First-principles data

Ru(0001) with one hcp-bound O atom per four top-layer Ru atoms (2×2 periodicity), surface Ru atom (bonded to 9 Ru, and to O of the adsorbate; 1.2 Å below the adsorbate-free surface's top heavy atom) beside intact adsorbed tBuOH, adsorbate coverage of 0.99 per nm² / RPBE ΔSCF on r²SCAN+rVV10 geometries (remark: its lab check passed, but had no case like this) / core-level Ru 3d5/2 binding energy (from the Fermi level, calibrated to one measured line): 279.70 eV / core-level Ru 3d5/2 binding-energy shift (relative to the substrate's own line): -0.30 eV
clean RuAl(110), surface Ru atom (bonded to 6 Al and 4 Ru, and to Br of the adsorbate; 0.1 Å above the adsorbate-free surface's top heavy atom; one of 2 alike) beside intact adsorbed SiBr4, adsorbate coverage of 1.00 per nm² / r²SCAN ΔSCF on r²SCAN+rVV10 geometries (remark: its lab check passed, but had no case like this; its calibration, in a metal, may not carry over; at best metastable, as a reacted form is lower) / core-level Ru 3d5/2 binding energy (from the Fermi level, calibrated to one measured line): 278.68 eV